| crystal | symmetry | case | method | remark | result |
|---|---|---|---|---|---|
| Al2 F4 S1 | No. 86 | (201) face | r2SCAN meta-GGA | - | surface energy 0.61 J/m2 |
| Na2CaLa2V3O13 | P21/m | - | r2SCAN+U | the magnetic order is undecided | net moment 0.05 μB/atom |
| LaHfF7 | P21/c | - | r2SCAN meta-GGA | - | shear modulus 24 GPa; Young's modulus 59 GPa |
| ordered Ga1.75Al0.25O3 | No. 2 | (110) face | the study of adsorption in HSE06 (starting from r2SCAN's structures) | - | adsorption energy of OH by HSE06 2.30 eV |
| Co2Pt3 | R-3m | - | r2SCAN meta-GGA | - | volume 13.9 Å³/atom |
| Ga1 Ni4 Si7 | No. 88 | - | r2SCAN meta-GGA | - | energy of formation -0.38 eV/atom |
| UN (uranium nitride) | No. 166 | - | r2SCAN+rVV10 | - | net moment 0.00 μB/atom |
| C2 N3 Ti6 | No. 12 | - | r2SCAN meta-GGA | - | density 5.01 g/cm³; cohesive energy 6.78 eV/atom; states at Fermi level 0.37 per eV per atom |
| Gd1 Li3 N2 | No. 206 | - | r2SCAN+rVV10 | - | shear modulus 42 GPa; Young's modulus 109 GPa |
| Be4 Ca1 Mg3 P16 Si8 | No. 1 | - | LAK | - | energy of formation -0.43 eV/atom |
| Ba20 Mo1 O42 Sr1 W6 | No. 148 | - | a learned potential, harmonic, on a structure that the potential relaxed and DFT didn't | - | lowest optical phonon at Γ (negative if imaginary) by a learned potential -46 cm⁻¹; highest phonon at Γ without the LO shift by a learned potential 803 cm⁻¹; lowest phonon among the waves that double the cell (negative if imaginary) by a learned potential -58 cm⁻¹; most imaginary phonon (negative, or 0 if there is none) by a learned potential -58 cm⁻¹; top of the phonon spectrum by a learned potential 804 cm⁻¹ |
| Ir2Ga | Pbam | - | r2SCAN meta-GGA | - | net moment 0.00 μB/atom |
| Co1 La8 Ni3 O16 | No. 10 | - | r2SCAN+U | the magnetic order is undecided | largest atomic moment 2.47 μB; magnetisation 0.03 T; lead of parallel spins over the best other order -111 meV per magnetic atom |
| Hf16 N1 | No. 164 | treated as non-magnetic | r2SCAN meta-GGA | - | density 13.20 g/cm³; cohesive energy 6.52 eV/atom; states at Fermi level 0.555 per eV per atom |
| InTaO4 | I41md | - | r2SCANh | - | energy of formation -2.58 eV/atom |
| Ni3Ti-type HfPt3 | - | - | r2SCAN meta-GGA | - | net moment 0.00 μB/atom |